compound & space group & system & method & remark & result & experiment \\
\hline
TaMnRu$_{2}$ intermetallic & P4/mmm, #123 & - & WC & - & density of states within about 0.4 eV of the Fermi level 0.606 states/eV per atom; spin polarisation near the Fermi level 34.42 %; largest spin moment on one atom 3.288 μB & - \\
Ti$_{2}$Co$_{3}$Al intermetallic & R-3m, #166 & - & DFT (PBEsol) & - & volume 12.4 Å³ per atom & - \\
Sc6Bi2PS3 & C2/m & - & DFT (PBEsol) & - & density of states within about 0.4 eV of the Fermi level 0.438 states/eV per atom & - \\
TaV$_{2}$SiC$_{4}$ & P3m1, #156 & - & DFT (PBEsol) & - & lowest optical phonon at the zone centre (negative if imaginary) 73.90 cm⁻¹ & - \\
barium hafnium tantalum oxide Ba$_{2}$HfTaO$_{6}$ & P4/mmm, #123 & - & r²SCAN+D3(BJ) & - & formation energy -3.43 eV per atom & - \\
vanadium zinc carbide V$_{2}$Zn$_{2}$C & R-3m, #166 & - & DFT (r2SCAN) & - & resistivity times mean free path, ρλ (along c) 17.08 10⁻¹⁶ Ω m² & - \\
barium lanthanum selenide BaLa$_{2}$Se$_{3}$ & P-3m1, #164 & sheared by +1.2% between the [11-20] and [0001] axes & TASK & - & density of states within about 0.2 eV of the Fermi level 0.405 states/eV per atom & - \\
aluminum thiophosphate & I-4, #82 & - & DFT (PBEsol) & - & elastic constant C13 23.11 GPa; elastic constant C33 40.57 GPa; elastic constant C44 26.71 GPa; Poisson's ratio (Hill average) 0.225; longitudinal speed of sound in a polycrystal 4.429 km/s; transverse speed of sound in a polycrystal 2.638 km/s & - \\
SrYAl$_{3}$Ga intermetallic & R3m, #160 & - & hybrid DFT (HSE06) & - & formation energy -0.42 eV per atom & - \\
cesium rubidium cobalt oxide CsRb$_{3}$Co$_{2}$O$_{4}$ & Amm2, #38 & - & DFT (r2SCAN) & - & hole mass (harmonic mean over directions) 1.185 m_e; largest spin moment on one atom 2.324 μB & - \\
barium metaniobate & C2/m, #12 & - & DFT (PBEsol) & - & static dielectric constant 17.2 & BaNb2O6 (orthorhombic): static permittivity = 30 (ceramic, at microwave frequency) \\
TiAs2O6ClF & P3 & - & DFT (LDA) & doubtful: it relaxed to a cell whose proportions differ from the given one's by over 8% & energy of mixing from TiAs2O6F2 and TiAs2O6Cl2 in the P-3 structure -0.326 meV/atom; highest zone-centre vibration of the computed cell 884.3 cm⁻¹ & - \\
silver chromite & Cmcm, #63 & - & DFT (PBEsol) & - & formation energy -1.35 eV per atom & - \\
AuCu$_{2}$Zn intermetallic & I-4m2, #119 & - & HSEsol & - & volume 13.4 Å³ per atom & - \\
MgPb₃SeSTe₂ & Pm, monoclinic & - & DFT (PBEsol) & - & lowest optical phonon at the zone centre (negative if imaginary) 26.86 cm⁻¹ & - \\
ZrWV$_{4}$ intermetallic & F-43m, #216 & - & OFR2 & - & volume 15.0 Å³ per atom & - \\
CuPtAl$_{2}$ intermetallic & Cmmm, #65 & - & HSEsol & without LO-TO splitting & highest zone-center phonon frequency 322 cm⁻¹ & - \\
HfTiCN & R3m, #160 & at 7.5 gigapascals & hybrid DFT (HSE06) & - & volume 10.6 Å³ per atom & - \\
YInO2S & P4mm & - & DFT (PBEsol) & - & elastic constant C33 165.0 GPa; elastic constant C44 21.47 GPa; Poisson's ratio (Hill average) 0.325; longitudinal speed of sound in a polycrystal 5.363 km/s; transverse speed of sound in a polycrystal 2.730 km/s; elastic Debye temperature 351.3 K & - \\
rock-salt PbSe & Fm-3m & - & vdW-DF2 & - & theoretical band gap 0.66 eV & band gap = 0.26 eV (NaCl type, at L) \\
InGaPAs & P3m1, #156 & (10-10) plane strained biaxially by -0.8% & PET-OMAD-S (machine-learned potential) & without LO-TO splitting & highest zone-center phonon frequency 353 cm⁻¹ & - \\
Sc$_{3}$RhZn$_{2}$ intermetallic & P4/mmm, #123 & - & hybrid DFT (HSE06) & - & theoretical band gap 0.00 eV & - \\
AgTlGeBr$_{6}$ & P312, #149 & - & r²SCAN+SOC & - & mean electron effective mass 0.83 electron masses & - \\
Sr$_{2}$GeSe$_{3}$ & P-3m1, #164 & - & DFT (PBEsol) & - & bulk modulus 51 GPa & - \\
LaCd$_{2}$ intermetallic & P6/mmm, #191 & - & DFT (r2SCAN) & - & volume 26.8 Å³ per atom & - \\
gray As & R-3m & -2% uniaxial strain along [11-20] & DFT (LDA) & - & lowest optical phonon at the zone centre (negative if imaginary) 147.9 cm⁻¹ & - \\
WMoSiN & Pmm2, #25 & - & PET-MAD-S 1.6 (machine-learned potential) & - & lowest optical phonon at the zone centre (negative if imaginary) 158.9 cm⁻¹ & - \\
SrIrRh intermetallic & Imma, #74 & - & MACE-MPA-0 (machine-learned potential) & - & bulk modulus 125 GPa & - \\
Sr$_{2}$Ni$_{3}$AuZn$_{4}$ intermetallic & Amm2, #38 & - & r²SCAN+rVV10 & - & formation energy -0.22 eV per atom & - \\
B$_{2}$PSb & R3m, #160 & - & hybrid DFT (HSE06) & - & theoretical smallest direct gap 2.284 eV & - \\
B$_{3}$N$_{2}$P & Imm2, #44 & (100) plane strained biaxially by -1% & DFT (PBEsol) & - & lowest optical phonon at the zone centre (negative if imaginary) 355.2 cm⁻¹; mean lattice thermal conductivity at 300 K 212.3 W/(m K); mean lattice thermal conductivity at 300 K with a single isotope of each element 237.7 W/(m K) & - \\
lead bismuth niobium oxide Pb$_{2}$BiNbO$_{6}$ & P4/mmm, #123 & - & r²SCAN+rVV10 & - & formation energy -1.63 eV per atom & - \\